First-principles data

At the r2SCAN+D4 level, GeAs2Te4 (R-3m) shows a magnetic moment of 0.00 μ_B/atom. According to derived from displacements and Berry phases for the dielectric response (r2SCAN), monoclinic gadolinium oxide has a wavenumber of the lowest infrared-active vibration of 70 1/cm. According to r²SCAN, Sr3Sc4O9 (R3) has an enthalpy of formation of -3.53 eV per atom. According to phonons at Γ and the response to a field (r2SCAN+rVV10), CuZn2InSe4 (I-42m) has a static dielectric constant used in AMSET of 10.9 and an effective polar phonon frequency in energy units of 28 meV.